When a freestanding sheet of SeTeZr is calculated with DFT (PBEsol), the average in-plane Young's modulus of the sheet is 48.59 N/m.